First-principles data

Task: estimate the r2SCAN+rVV10 result for tetrakis(dimethylamido)titanium adsorbed on clean (111) surface of copper (simulation cell cross-section 0.88 nm²) (remark: crowded by its periodic images).
Answer: dipole moment change per cell upon adsorption (positive end outward = positive) 0.93 e Å, adsorption-induced change in work function, ΔW -1.90 eV, ZPE correction to the adsorption energy 0.07 eV and entropy change upon adsorption within the harmonic approximation, T = 250 °C, p = 1 bar -261 J/(mol K)

Q: What does r2SCAN+rVV10 give for (dimethylamino)trimethylsilane adsorbed on chlorinated (-111) face of monoclinic-phase HfO2 with 2.3 singly coordinated and 6.9 bridging Cl ligands per nm² (simulation cell cross-section 1.31 nm²) (remark: includes the strain of a crowded layer)?
A: The dipole moment change per cell upon adsorption (positive end outward = positive) is 0.12 e Å, the ZPE correction to the adsorption energy is 0.03 eV and the entropy change upon adsorption within the harmonic approximation, T = 250 °C, p = 1 bar is -175 J/(mol K).

Q: What does r2SCAN+rVV10 give for H2 adsorbed on methylated amorphous SiO2 (a model of SiOCH), with 2.8 Si-CH3 and 1.4 OH per nm², carrying the product of O-H* + MoCl5 → O-MoCl4* + HCl (1.45 nm² cell) (remark: one patch of a glass that a learned potential made; the reference surface relaxed to a lower form; the slab may have a lower form)?
A: The dipole moment change per cell upon adsorption (positive end outward = positive) is 0.00 e Å, the ZPE correction to the adsorption energy is 0.03 eV and the entropy change upon adsorption within the harmonic approximation, T = 250 °C, p = 1 bar is -53 J/(mol K).

Q: What does r2SCAN+rVV10 give for (ethylcyclopentadienyl)(pyrrolyl)ruthenium adsorbed on clean (110) surface of molybdenum (simulation cell cross-section 1.12 nm²) (remark: the adsorbed molecule has a nearly broken bond)?
A: The dipole moment change per cell upon adsorption (positive end outward = positive) is 0.71 e Å, the adsorption-induced change in work function, ΔW is -1.19 eV, the ZPE correction to the adsorption energy is -0.22 eV and the entropy change upon adsorption within the harmonic approximation, T = 250 °C, p = 1 bar is -195 J/(mol K).

Q: What does r2SCAN+rVV10 give for MoOF4 adsorbed on clean (110) surface of tungsten (simulation cell cross-section 1.13 nm²) (remark: the adsorbed molecule has a nearly broken bond)?
A: The dipole moment change per cell upon adsorption (positive end outward = positive) is -0.52 e Å, the adsorption-induced change in work function, ΔW is 0.83 eV, the ZPE correction to the adsorption energy is -0.01 eV and the entropy change upon adsorption within the harmonic approximation, T = 250 °C, p = 1 bar is -187 J/(mol K).

Task: estimate the r2SCAN+rVV10 result for H2 adsorbed on β-Si3N4(0001) with 6.0 OH and 6.0 NH per nm², carrying the product of O-H* + MoCl5 → O-MoCl4* + HCl (simulation cell cross-section 1.50 nm²) (remark: the precursor's own reaction is doubtful; the slab has a lower form).
Answer: dipole moment change per cell upon adsorption (positive end outward = positive) 0.00 e Å, ZPE correction to the adsorption energy 0.03 eV and entropy change upon adsorption within the harmonic approximation, T = 250 °C, p = 1 bar -49 J/(mol K)

Q: What does r2SCAN+rVV10 give for butanethiol adsorbed on TiN(111) capped with a complete F layer in place of the next N layer (simulation cell cross-section 0.93 nm²)?
A: The dipole moment change per cell upon adsorption (positive end outward = positive) is -0.10 e Å, the adsorption-induced change in work function, ΔW is 0.20 eV, the ZPE correction to the adsorption energy is 0.02 eV and the entropy change upon adsorption within the harmonic approximation, T = 250 °C, p = 1 bar is -164 J/(mol K).

Q: What does r2SCAN+rVV10 give for H2 adsorbed on a full inhibitor layer of HCOOH (bound by HCOOH → CHO2* + ½ H2; 7.6 per nm²) on clean (0001) surface of ruthenium (simulation cell cross-section 1.57 nm²)?
A: The dipole moment change per cell upon adsorption (positive end outward = positive) is 0.01 e Å, the adsorption-induced change in work function, ΔW is -0.02 eV, the ZPE correction to the adsorption energy is 0.16 eV and the entropy change upon adsorption within the harmonic approximation, T = 250 °C, p = 1 bar is -121 J/(mol K).